Calculations on an ordered monolayer of the alkyne C6H10 (R-C≡CH → RCC* + ½ H2, R = butyl) on bare Ag(111) (4.63 molecules per nm², 1 per cell) with r2SCAN+rVV10 on rev-vdW-DF2 geometries (remark: not checked against measurements) yield a reaction energy per molecule relative to the uncoated surface and gas-phase molecules (negative = favorable) of -0.49 eV and a work function of the bare surface of 4.53 eV.